At the r²SCAN level, Ba<sub>6</sub>Cu<sub>2</sub>AuBi<sub>3</sub> [Immm, #71] shows a theoretical lowest direct bandgap of 0.759 eV.
According to evGW0@r2SCAN, ordered Mg<sub>0.5</sub>Cd<sub>0.25</sub>Zn<sub>0.25</sub>O [P-4m2, #115] (pressurized to 6 GPa) has a theoretical lowest direct bandgap of 3.599 eV.
According to HSE06, aluminum orthoniobate [Pnc2, #30] has a theoretical lowest direct bandgap of 4.889 eV.
According to HSE06, ordered AgCa<sub>0.5</sub>Sr<sub>0.5</sub>Cl<sub>3</sub> [R3, #146] has a theoretical lowest direct bandgap of 4.090 eV.